DFT results

Q: What does HSE06 hybrid DFT give for a (100)-oriented surface of Nb2Ni intermetallic [#140] (12.3 Å thick film)?
A: The work function is 3.55 eV.

Q: What does LAK give for the (010) surface of Ca2PF [Pmmn] (6.4 Å film) (remark: doubtful: it includes the strain energy of another functional's geometry)?
A: The surface energy σ is 0.96 J/m^2.

Q: What does HSE06 hybrid DFT give for La substituting for Y (site 3 of 3) in Y5ScN6 [C2/m] (1 in 15)?
A: The theoretical width of the largest electronic gap close to EF is 1.130 eV and the theoretical occupied-unoccupied gap is 1.130 eV.

Q: What does HISS give for the cesium tin mercury bromide Cs2SnHgBr6 [#148]?
A: The theoretical Eg (direct) is 2.030 eV and the hole conductivity effective mass (directional harmonic mean) is 0.415 mₑ.

Task: estimate the r2SCAN meta-GGA result for a (110)-oriented surface of beryllium tin antimonide BeSnSb2 [#122] (19.2 Å thick film).
Answer: average nearest-neighbor distance ⟨dNN⟩ 2.543 Å, separation of the film's two opposite outermost atomic planes 17.83 Å and minimum atomic pair distance r_min 2.408 Å

Q: What does PET-OMAD-S (machine-learned potential) give for Sn6Te2Se3 [#5]?
A: The atomic volume is 27.7 Å³ per atom.

Task: estimate the r2SCAN meta-GGA result for BaPb3 [R-3m].
Answer: atomic volume 34.2 Å³ per atom

Q: What does HSE06 hybrid DFT give for substitutional potassium on the cesium site in cesium fluoride CsF2 [#139] (12.5% K-doped) (remark: doubtful: this method may have relaxed the cell to another structure than the given one)?
A: The DOS within ~0.4 eV of EF is 0.464 states/eV per atom.